Within PBEsol, zinc-blende SnC (F-43m) is found to have a cell volume per atom of 15.9 A^3/atom.